Computed values

a free-standing (111) film of 6 cation layers cut from polar orthorhombic (Pca21) HfO2 (polar axis c, with 1 × (OH⁻ added on the positive face and H⁺ added on the negative face), doped with 2 Al for Hf and 1 O vacancy per 45 Å² cell, dopants in the middle layers) was studied in one-shot HSE06 on r²SCAN+rVV10 orbitals and geometries (remark: not checked against measurements; the doped film is only metastable), where its Al incorporation energy with corundum as the source and monoclinic HfO2 as the sink equals 1.349 eV per Al.
an antipolar Pbca ZrO2 (001) slab in vacuum (6 cation layers) (indexed to 10.1 Å × 5.3 Å × 5.1 Å, uncovered surfaces, 1 Al for Zr and 1 H_i per 53 Å² of cell area, dopants in the outermost cation layer) was studied in one-shot HSE06 on r²SCAN+rVV10 orbitals and geometries (remark: not checked against measurements), where its solution energy (corundum and H2O consumed, monoclinic ZrO2 formed) equals -0.715 eV per Al.